- Ta4Sr3O12F2 (R-3m): DFT-r2SCAN mean Bader charge (Sr) 1.67 e, mean Bader charge (Ta) 3.06 e, mean Bader charge (O) -1.30 e, mean Bader charge (F) -0.83 e
- chromium antimony trisulfide (Pnma): r²SCAN+rVV10 mean Bader charge (Cr) 1.40 e, mean Bader charge (Sb) 1.28 e, mean Bader charge (S) -0.90 e
- AgCu2Pd2Y (Imm2): DFT-r2SCAN mean Bader charge (Y) 1.77 e, mean Bader charge (Pd) -0.67 e, mean Bader charge (Cu) -0.10 e, mean Bader charge (Ag) -0.23 e
- Ti2MgCaO6 (C2/c): DFT-r2SCAN mean Bader charge (Ca) 1.64 e, mean Bader charge (Mg) 1.75 e, mean Bader charge (Ti) 2.28 e, mean Bader charge (O) -1.32 e
- Y6PtSe3S2 (C2/m): DFT-r2SCAN mean Bader charge (Y) 1.76 e, mean Bader charge (Pt) -2.48 e, mean Bader charge (Se) -1.55 e, mean Bader charge (S) -1.71 e
- TbSF (P4/nmm): DFT-r2SCAN mean Bader charge (Tb) 2.11 e, mean Bader charge (S) -1.27 e, mean Bader charge (F) -0.84 e
- Ba3Zn8Ga3 (C2/m): DFT-r2SCAN mean Bader charge (Ba) 1.16 e, mean Bader charge (Zn) -0.24 e, mean Bader charge (Ga) -0.52 e
- NpKCs2O5 (Immm): DFT-r2SCAN mean Bader charge (Cs) 0.85 e, mean Bader charge (K) 0.89 e, mean Bader charge (Np) 2.89 e, mean Bader charge (O) -1.09 e
- PaCu3Rb2Cl12 (C2/m): r²SCAN+U+rVV10 mean Bader charge (Rb) 0.88 e, mean Bader charge (Cu) 0.88 e, mean Bader charge (Pa) 2.67 e, mean Bader charge (Cl) -0.59 e
- Sn4Cu4Hf3 (I-42m): DFT-r2SCAN mean Bader charge (Hf) 1.56 e, mean Bader charge (Cu) -0.85 e, mean Bader charge (Sn) -0.32 e
- Al2Pd5Ge (Pbam): DFT-r2SCAN mean Bader charge (Pd) -0.81 e, mean Bader charge (Al) 1.78 e, mean Bader charge (Ge) 0.46 e
- K3CmV2O8 (P21/m): DFT-r2SCAN mean Bader charge (K) 0.86 e, mean Bader charge (Cm) 2.21 e, mean Bader charge (V) 2.21 e, mean Bader charge (O) -1.15 e
- Zn2Rh2CoFeTa2 (P-4m2): DFT-r2SCAN mean Bader charge (Ta) 1.28 e, mean Bader charge (Fe) -0.24 e, mean Bader charge (Co) -0.34 e, mean Bader charge (Rh) -1.16 e, mean Bader charge (Zn) 0.17 e
- Na5KH6 (C2/m): DFT-r2SCAN mean Bader charge (K) 0.74 e, mean Bader charge (Na) 0.83 e, mean Bader charge (H) -0.82 e
- Pd9Cr2Mo (P4/mmm): DFT-r2SCAN mean Bader charge (Mo) 1.06 e, mean Bader charge (Cr) 0.99 e, mean Bader charge (Pd) -0.34 e
- Ga3CuV12 (Pmmm): DFT-r2SCAN mean Bader charge (V) 0.41 e, mean Bader charge (Cu) -1.28 e, mean Bader charge (Ga) -1.20 e
- Rb8Sb2Po (Immm): r²SCAN+rVV10 mean Bader charge (Rb) 0.69 e, mean Bader charge (Sb) -2.01 e, mean Bader charge (Po) -1.51 e
- BePd2 (I4/mmm): DFT-r2SCAN mean Bader charge (Pd) -0.78 e, mean Bader charge (Be) 1.56 e
- Pd5AgAl6 (P2/m): DFT-r2SCAN mean Bader charge (Pd) -1.85 e, mean Bader charge (Ag) -1.15 e, mean Bader charge (Al) 1.73 e
- Bi3O2Se3 (I4/mmm): r²SCAN+rVV10 mean Bader charge (Bi) 1.54 e, mean Bader charge (O) -1.23 e, mean Bader charge (Se) -0.72 e
- AlGaSb2 (P-4m2): r²SCAN+rVV10 mean Bader charge (Ga) 0.39 e, mean Bader charge (Al) 1.81 e, mean Bader charge (Sb) -1.10 e
- Ga4Zn2Y3 (C2/m): DFT-r2SCAN mean Bader charge (Y) 1.62 e, mean Bader charge (Zn) -0.57 e, mean Bader charge (Ga) -0.93 e
- KSbP2Se6 (P2_1): r²SCAN+rVV10 mean Bader charge (K) 0.83 e, mean Bader charge (Sb) 1.07 e, mean Bader charge (P) 0.41 e, mean Bader charge (Se) -0.45 e
- PaHgKCl6 (P-31c): r²SCAN+rVV10 mean Bader charge (K) 0.89 e, mean Bader charge (Hg) 0.07 e, mean Bader charge (Pa) 2.66 e, mean Bader charge (Cl) -0.60 e
- Ba4IrAg2 (C2/m): DFT-r2SCAN mean Bader charge (Ba) 0.95 e, mean Bader charge (Ir) -1.95 e, mean Bader charge (Ag) -0.93 e
- ZnZr3S (Cmcm): DFT-r2SCAN mean Bader charge (Zr) 1.16 e, mean Bader charge (Zn) -1.65 e, mean Bader charge (S) -1.83 e
- Ti4Ta2C3As3 (C2/c): DFT-r2SCAN mean Bader charge (Ti) 1.59 e, mean Bader charge (Ta) 1.67 e, mean Bader charge (C) -2.01 e, mean Bader charge (As) -1.22 e
- AlMnTi2 (P4/mmm): DFT-r2SCAN mean Bader charge (Ti) 1.06 e, mean Bader charge (Mn) -1.29 e, mean Bader charge (Al) -0.83 e
- RbCs3OCl2 (Immm): r²SCAN+rVV10 mean Bader charge (Cs) 0.80 e, mean Bader charge (Rb) 0.81 e, mean Bader charge (O) -1.48 e, mean Bader charge (Cl) -0.87 e
- MgCa2Sr8 (C2/m): DFT-r2SCAN mean Bader charge (Sr) 0.51 e, mean Bader charge (Ca) -0.76 e, mean Bader charge (Mg) -1.88 e
- alluaudite-type NaCo3H2As3O12: r²SCAN+U mean Bader charge (Na) 0.89 e, mean Bader charge (Co) 1.48 e, mean Bader charge (H) 0.66 e, mean Bader charge (As) 2.84 e, mean Bader charge (O) -1.26 e
- Cu3S2F2 (P2_1/c): DFT-r2SCAN mean Bader charge (Cu) 0.89 e, mean Bader charge (S) -0.59 e, mean Bader charge (F) -0.74 e